Formula, Space group, Case, Functional, Remark, Result
Ce6OsBr10, "P-1, no. 2", -, r2SCAN+U, -, electron DOS mass m_de 12 m₀; effective DOS N_c (T = 300 K) 1e+21 cm⁻³; energy difference from the first conduction band to the next with the same spin 0.00 eV; m_h* 17 m₀; valence band DOS mass 7.0 m₀; effective DOS N_v (T = 300 K) 4.7e+20 cm⁻³
HfSnSe4, C2/m, -, r2SCAN+rVV10, -, volume 26.3 Å³ per atom
Rb2Bi2PaS6, "C2/m, no. 12", -, r2SCAN+rVV10, -, minimum Pa–S interatomic distance 2.74 Å; minimum Bi–S interatomic distance 2.81 Å; minimum Rb–S interatomic distance 3.33 Å
NiPd4Al5, "P4/mmm, no. 123", -, r²SCAN, -, spectral reflectance R(λ) at 450 nm 33 %; spectral reflectance R(λ) at 550 nm 33 %; spectral reflectance R(λ) at 633 nm 69 %; spectral reflectance R(λ) at 650 nm 73 %
RaHgBr4, I41/amd, -, r2SCAN+rVV10, -, electron occupation of the 5d subshell per mercury atom 10; occupied Hg 5d band centre relative to the VBM -5.24 eV; electron occupation of the 4p subshell per bromine atom 5.7; occupied Br 4p band centre relative to the VBM -0.93 eV
ZrZn11, "I41/amd, no. 141", -, r²SCAN, -, interband ε_2 averaged over 800–2500 nm 43
AgNb3Se6, "P63/mcm, no. 193", -, r²SCAN, -, density of electronic states at ε_F 0.51 per eV per atom
Sr2MnAmO6, "Fm-3m, no. 225", -, r2SCAN+U, -, energy separation to the next valence band of the same spin 0.50 eV
RbLiBrCl, Cmcm, -, r2SCAN+rVV10, -, m_h* along c 1.2 m₀; hole effective mass along [010] 3.4 m₀; m_h* along a 4.7 m₀
SrSbS3, "Pnma, no. 62", -, r²SCAN, -, Fermi-level DOS projected onto Sr 4d orbitals (per eV per Sr atom) 0.037; Fermi-level DOS projected onto Sb 5s orbitals (per eV per Sb atom) 0.26; Fermi-level DOS projected onto Sb 5p orbitals (per eV per Sb atom) 0.050; Fermi-level DOS projected onto S 3p orbitals (per eV per S atom) 0.28
YPd2Zn9, "I41/amd, no. 141", -, r²SCAN, -, volume 15.5 Å³ per atom
Ag2ScAlTe4, I-4, -, r2SCAN+rVV10 shifted to the HSE06 gap, -, static index of refraction (electronic only) 2.71; high-frequency dielectric constant 7.32; n at 589 nm 3.10; birefringence Δn at long wavelengths 0.003; birefringence (λ = 589 nm) 0.031; energy at which direct absorption first reaches 1 per micrometre 2.51 eV
LaScIr2Ga2, "P-3m1, no. 164", -, r²SCAN, -, electron occupation of the 5d subshell per lanthanum atom 2.0; La 5d-band center vs. E_F (occupied states) -2.38 eV; electron occupation of the 4f subshell per lanthanum atom 0.2; La 4f-band center vs. E_F (occupied states) -1.56 eV; electron occupation of the 3d subshell per scandium atom 1.8; Sc 3d-band center vs. E_F (occupied states) -2.51 eV
RbPtOsO6, "Imma, no. 74", -, r²SCAN, -, E_coh with spin-orbit coupling 4.52 eV per atom
Ba2Mg3In4, "Cmce, no. 64", -, r²SCAN, -, ρ × λ (worst axis) 30.8 ×10⁻¹⁶ Ω m²
Cs3VO2(SO4)2, P2/c, -, r²SCAN, -, minimum S–O interatomic distance 1.45 Å; minimum V–O interatomic distance 1.61 Å; minimum Cs–O interatomic distance 3.06 Å
Ta2Nb5W5, "C2/m, no. 12", -, r²SCAN, -, Fermi-level DOS projected onto Ta 5d orbitals (per eV per Ta atom) 0.85; Fermi-level DOS projected onto Nb 4d orbitals (per eV per Nb atom) 0.73; Fermi-level DOS projected onto W 5d orbitals (per eV per W atom) 0.57
Zr2InBi2, "P4/mbm, no. 127", -, r2SCAN+rVV10, -, magnitude of the In quadrupole coupling constant 650 MHz; highest NQR transition frequency for In 108 MHz; principal EFG component V_zz at the Bi site 27.3 ×10²¹ V/m²; asymmetry parameter of the electric field gradient at Bi 0.13; magnitude of the Bi quadrupole coupling constant 279 MHz; highest NQR transition frequency for Bi 46.4 MHz
Ni4RhPt, "P4/mmm, no. 123", -, r²SCAN, -, distance between nearest nickel atoms 2.47 Å; minimum Ni–Rh interatomic distance 2.58 Å; minimum Ni–Pt interatomic distance 2.62 Å
AcCrRuO6, C2, -, r2SCAN+U, -, m_h* along a 1.6 m₀; hole effective mass along [010] 2.7 m₀; out-of-plane hole effective mass (⊥ ab) 4.4 m₀
BaRuGa3, Cm, -, r²SCAN, -, electron occupation of the 5p subshell per barium atom 5.9; Ba 5p-band center vs. E_F (occupied states) -13.86 eV; electron occupation of the 4d subshell per ruthenium atom 7.5; Ru 4d-band center vs. E_F (occupied states) -2.41 eV; electron occupation of the 4s subshell per gallium atom 1.3; Ga 4s-band center vs. E_F (occupied states) -6.27 eV
Ti5Ru4In, P4/mmm, 99Ru Mössbauer spectrum, r²SCAN, -, average isomer shift relative to Ru metal 0.04 mm/s
V2Mo, "C2/m, no. 12", -, r²SCAN, -, ρ × λ (worst axis) 7.75 ×10⁻¹⁶ Ω m²
Rb3LaU2S6, "C2/m, no. 12", -, r2SCAN+rVV10, -, onset of opposite-spin states below the top of the valence band 2.79 eV; width of the fully spin-polarized energy window above the CBM 0.30 eV
Sr2CaMg3, "P4/mmm, no. 123", -, r²SCAN, -, volume-normalised absorption cross-section of a small spherical particle in water over 400–700 nm 36 μm²/μm³; volume-normalised absorption cross-section of a small spherical particle in water over 700–1350 nm 9.4 μm²/μm³
Tl2AgMnBr6, "R-3, no. 148", -, r2SCAN+U+rVV10, -, minimum Mn–Br interatomic distance 2.59 Å; minimum Ag–Br interatomic distance 2.73 Å; minimum Tl–Br interatomic distance 3.33 Å
FeSbS, P21/c, -, r2SCAN shifted to the HSE06 gap, -, static index of refraction (electronic only) 4.19; high-frequency dielectric constant 17.6; n at 589 nm 5.09; birefringence Δn at long wavelengths 0.050; birefringence (λ = 589 nm) 0.491; energy at which direct absorption first reaches 1 per micrometre 1.75 eV
Na2In2IrO6, "C2/m, no. 12", -, r2SCAN shifted to the HSE06 gap, -, "index of refraction for b-polarized light (589 nm) 3.05; a-axis refractive index at 589 nm 0.27; RI (λ = 589 nm, ⊥ ab plane) 1.85"
LaOsO5, "C2/c, no. 15", -, HSE06, -, largest magnitude of the magnetisation integrated over one Os-centred atomic sphere 0.36 μB; largest magnitude of the magnetisation integrated over one O-centred atomic sphere 0.14 μB
NiTi3S6, "R-3, no. 148", -, r²SCAN, -, magnetic polarization J 0.019 T; electron spin polarisation at ε_F -57 %
RbTaOBr4, "C2, no. 5", -, r2SCAN+rVV10, -, valence band DOS mass 4.5 m₀; effective DOS N_v (T = 300 K) 2.4e+20 cm⁻³; energy offset between the first and second valence bands 0.01 eV
Ca2Ni7P4, "Pmn21, no. 31", -, r²SCAN, "metallic, and in good metals electrons carry most of the heat", "electronic contribution to the thermal conductivity (WF law, PBEsol, 300 K) 8.5 W/m-K; K/μ 1.93; longitudinal sound velocity v_L 6.31 km/s; transverse acoustic velocity 3.49 km/s; average elastic wave velocity v_m 3.89 km/s; Debye characteristic temperature 489 K; minimum lattice thermal conductivity κ_min 1.3 W/m-K"